Formula  Space group  Case  Functional  Mean NN distance [Å]  Slab thickness between the outermost nuclei [Å]  Minimum distance between any two atoms [Å]
SnGeTe2  P4/mmm  (110) surface, 12.2 Å film  DFT (PBEsol)  2.838  9.402  2.728
tetragonal Ti4AgCu(110) surface  P4/mmm  8.2 Å thick film  DFT (PBEsol)  2.650  6.030  2.539
rhombohedral CdSnAs2(11-20) surface  R-3m  6.0 Å thick film  r2SCAN meta-GGA  2.688  4.052  2.662
hexagonal CoPd(10-10) surface  P63/mmc  9.2 Å thick film  DFT (PBEsol)  2.506  8.318  2.455